Simulation summary

r2SCAN on r2SCAN+rVV10 geometries run on a free-standing (110) film of 6 cation layers cut from rutile (P42/mnm) TiO2, 2×1 cell, bare, doped with 1 Ce for Ti per 38 Å² cell, dopants in the outermost cation layer (remark: not checked against measurements) finished: solution energy (taking up fluorite CeO2 and giving off rutile TiO2) = 1.417 eV per Ce, E_vac offset change vs. undoped film (dopant-side face − far face) = -1.78 eV
PBEsol on r2SCAN+rVV10 geometries run on a free-standing (101) film of 6 cation layers cut from tetragonal (P42/nmc) Hf0.5Zr0.5O2, indexed on a 3.6 × 3.6 × 5.2 Å cell, Hf and Zr in alternate planes, bare, doped with 1 Ce for Hf per 45 Å² cell, dopants in the outermost cation layer (remark: not checked against measurements) finished: solution energy per cerium atom from fluorite CeO2, releasing monoclinic HfO2 = -0.794 eV per Ce, E_vac offset change vs. undoped film (dopant-side face − far face) = -0.35 eV